Simulation summary

r2SCAN+rVV10 with HSE06 band edges predicts that MAX-phase Zr2InN(10-10) deposited on tetragonal Ba2OTe(001) (remark: this method failed a lab check: a barrier's change between two metals on one substrate) has an n-type SBH of -0.00439 eV and a p-type SBH of 2.42 eV.
r2SCAN+rVV10 with HSE06 band edges gives TaN(10-10) (P-6m2) deposited on tetragonal AgInS2(110), coincidence cell 3 (remark: this method failed a lab check: a barrier's change between two metals on one substrate) an n-type SBH of 0.945 eV and a p-type SBH of 0.509 eV.
r2SCAN+rVV10 with HSE06 band edges predicts that fcc Rh(100) deposited on scheelite-type SrZnF4(001) (remark: this method failed a lab check: a barrier's change between two metals on one substrate) has an n-type SBH of 1.91 eV and a p-type SBH of 5.75 eV.
r2SCAN+rVV10 with HSE06 band edges predicts that single-layer WSSe (Se side down) supported on Al(111) (remark: this method failed a lab check: a barrier's change between two contacts, against spectra) has an n-type SBH of 0.883 eV and a p-type SBH of 1.05 eV.
r2SCAN with hybrid band edges gives the interface between amorphous Al0.6Ca0.4O1.3 and GaN (remark: a learned potential made the glass; this method failed a lab check: barrier for electrons) a conduction-edge offset (Al0.6Ca0.4O1.3 minus GaN) of 2.09 eV.
r2SCAN+rVV10 with HSE06 band edges gives cubic LaNi2(100) deposited on tetragonal Cu2WS4(001) (remark: this method failed a lab check: a barrier's change between two metals on one substrate) an n-type SBH of 0.598 eV and a p-type SBH of 1.70 eV.
r2SCAN+rVV10 with HSE06 band edges gives P63/mmc Cd(0001) on Fm-3m Li2O(111) (remark: this method failed a lab check: a barrier's change between two metals on one substrate) an n-type SBH of 4.43 eV and a p-type SBH of 2.23 eV.
r2SCAN+rVV10 with HSE06 band edges gives tetragonal Fe2B(101) deposited on chalcopyrite-type CuPN2(110) (remark: this method failed a lab check: a barrier's change between two metals on one substrate) an n-type SBH of 1.80 eV and a p-type SBH of 1.49 eV.